## pre-reaction complex of the gas-phase ligand exchange WO(CH3)3Cl + Al(CH3)3 → WO(CH3)4 + Al(CH3)2Cl, in the singlet electronic state
ωB97X-D3(BJ) results
distance between the Al and Cl atoms that become bonded in the reaction: 4.17 Å
MBO(Al–Cl) for the bond formed during the reaction: 0.00

## reactant adduct in the vapor-phase protolysis step AlCl2F + HF → AlClF2 + HCl, in the singlet electronic state
ωB97X-D3(BJ) results
aluminum–chlorine distance for the bond that the reaction cleaves: 2.08 Å
Mayer bond order of the Al–Cl bond broken in the reaction: 1.23
hydrogen–fluorine distance for the bond that the reaction cleaves: 0.95 Å
Mayer bond order of the H–F bond broken in the reaction: 0.88
distance between the Al and F atoms that become bonded in the reaction: 2.01 Å
MBO(Al–F) for the bond formed during the reaction: 0.39

## post-reaction complex of the ligand exchange RuCl4 + Al(C2H5)3 → Ru(C2H5)Cl3 + Al(C2H5)2Cl in the gas phase, in the singlet electronic state
ωB97X-D3(BJ) results
distance between the Al and Cl atoms that become bonded in the reaction: 2.25 Å
MBO(Al–Cl) for the bond formed during the reaction: 0.66

## reactant complex of the gas-phase ligand exchange RhCl3 + Al(N(CH3)2)3 → Rh(N(CH3)2)Cl2 + Al(N(CH3)2)2Cl, in the singlet electronic state
ωB97X-D3(BJ) results
distance between the Al and Cl atoms that become bonded in the reaction: 4.02 Å
MBO(Al–Cl) for the bond formed during the reaction: 0.00

## pre-reaction complex of the gas-phase ligand exchange InHCl2 + AlH3 → InH2Cl + AlH2Cl, in the singlet electronic state
ωB97X-D3(BJ) results
distance between the Al and Cl atoms that become bonded in the reaction: 4.33 Å
MBO(Al–Cl) for the bond formed during the reaction: 0.00

## activated complex through which GeCl2(CH3)2 and Al(CH3)3 exchange ligands in the gas phase to form GeCl(CH3)3 and Al(CH3)2Cl, on the singlet potential energy surface
ωB97X-D3(BJ) results
incipient Al–Cl bond distance: 2.33 Å
Mayer bond order of the developing aluminum–chlorine bond: 0.55

## activated complex through which MoH(O)2Cl and AlH3 exchange ligands in the gas phase to form MoH2(O)2 and AlH2Cl, step 1 of the 2-step path with 2S+1 = 1
ωB97X-D3(BJ) results
distance between the Al and Cl atoms that become bonded in the reaction: 3.80 Å
MBO(Al–Cl) for the bond formed during the reaction: 0.00